Computed values

Q: What does PET-MAD-S 1.6 (machine-learned potential) give for AgHg2InSe3S (space group Cm)?
A: The formation energy is -0.39 eV/atom.

Task: estimate the r2SCAN+rVV10 result for RhNi₃Se₈ (space group #164).
Answer: lattice constant a 7.169 Å, lattice constant c 4.978 Å, density 6.826 g/cm³, mean distance to the nearest neighbour 2.392 Å and mean distance from Ni to its 6 nearest neighbours 2.389 Å

Q: What does DFT-PBEsol give for the (001) surface of CrAl₂ (space group #141) (t_film = 5.8 Å)?
A: The work function is 4.63 eV.

Task: estimate the DFT-r2SCAN result for a neutral Ga vacancy (site 2 of 2) in InGa3N2As2 (space group Cmm2) (32-atom cell).
Answer: largest shift of a host atom 1.675 Å

Q: What does DFT-r2SCAN give for Li₂HgBr₄ (space group #82)?
A: The bulk modulus is 14 GPa.

Q: What does r2SCAN0 give for Fᵢ⁰ in potassium hexafluoroiridate(IV) (space group #164) (27-atom host supercell)?
A: The theoretical gap between filled and empty levels is 3.434 eV, the net spin moment of the cell is 2 μB and the largest spin moment on one atom is 0.638 μB.

Q: What does DFT-PBEsol give for Al(Ga) (next to 2 As and 2 Bi) in Ga₄As₃Bi (space group #5) (1 out of 24)?
A: The theoretical gap between filled and empty levels is 0.000 eV.

Q: What does DFT-PBEsol give for the (110) surface of brannerite-type UTi₂O₆ (t_film = 13.7 Å)?
A: The magnetic moment is 0.22 μB/atom.